Computed values

At the r²SCAN+rVV10 level, Pt2NbMn (#123) shows a density of states within about 0.2 eV of the Fermi energy of 0.303 states/eV per atom, a Fermi velocity averaged over the Fermi surface of 4.957 10⁵ m/s, a spin polarization near EF of -60.18 % and a highest spin magnetic moment among all atomic sites of 3.312 μB.

At the rVV10 level, HgRhNiIn (F-43m) shows a density of states within about 0.2 eV of the Fermi energy of 0.675 states/eV per atom and a Fermi velocity averaged over the Fermi surface of 4.338 10⁵ m/s.

At the GGA-PBEsol level, CuPSe (#31) shows a density of states within about 0.2 eV of the Fermi energy of 0.455 states/eV per atom, an arithmetic mean of the Voigt and Reuss shear moduli of 23.77 GPa, an E_VRH of 65.57 GPa, a ν (Hill average) of 0.379, a longitudinal wave velocity of the polycrystalline aggregate of 4.650 km s⁻¹ and a transverse sound velocity vt of the polycrystalline aggregate of 2.051 km s⁻¹.

At the HSE06 level, Cu2GaGe3 (P-4m2) shows a density of states within about 0.2 eV of the Fermi energy of 0.296 states/eV per atom.